{"formula": "clean (-111) face of ZrO2 in the monoclinic phase", "case": "surface Zr atom (bonded to 6 O, and to N of the adsorbate; 1.3 Å below the adsorbate-free surface's top heavy atom; one of 2 alike) beside reacted SiMe3(NHSiMe3) (split into C3H9Si (on O) and C3H10NSi (on Zr)), coverage 0.75 per nm²", "xc": "r2SCAN on r2SCAN+rVV10 geometries", "remark": "other products may be lower", "Bader charge of Zr (ground state) [e]": 2.62, "Bader charge of Zr (with the core hole, counting its charge) [e]": 2.64, "range of the initial-state Zr 3d5/2 shifts over the like atoms (highest less lowest) [eV]": 0.29}